Simulation summary

Compound & Space group & System & Theory & Remark & Result \\
\hline
RuPdP & F-43m & - & vdW-DF-C09 & doubtful & density of states within about 0.4 eV of the Fermi level 0.495 states/eV per atom \\
Ag$_4$Au$_3$Bi$_4$Cu & #121 & lattice fixed to that of Ag$_4$CuAu$_3$Sb$_4$ & GGA-PBEsol & - & density of states within about 0.4 eV of the Fermi level 0.300 states/eV per atom \\
BiCaIn$_2$ & #12 & - & HSE & - & density of states within about 0.4 eV of the Fermi level 0.376 states/eV per atom \\
GaGeInTe$_3$ & #5 & - & GGA-PBEsol & - & density of states within about 0.4 eV of the Fermi level 0.392 states/eV per atom \\
GaPV2O8 & C2/m & - & GGA-PBEsol & - & density of states within about 0.4 eV of the Fermi level 0.407 states/eV per atom; spin polarisation near the Fermi level 93.82 %; shear modulus (Hill average) 34.09 GPa; Young's modulus (Hill average) 91.60 GPa; largest spin moment on one atom 0.698 μB; Poisson's ratio (Hill average) 0.344 \\
PdAl2 & Fm-3m & - & vdW-DF3-opt1 & - & density of states within about 0.4 eV of the Fermi level 0.405 states/eV per atom \\
Ga7AlN5As3 & P3m1 & -1.5% biaxial strain in the (0001) plane & SOGGA & - & density of states within about 0.4 eV of the Fermi level 0.105 states/eV per atom; energy relative to the unstrained cell 5.255 meV/atom; mean in-plane stress, positive in tension -3.784 GPa \\
Nb3Ir & Pm-3n & - & vdW-DF2 & - & density of states within about 0.4 eV of the Fermi level 0.825 states/eV per atom \\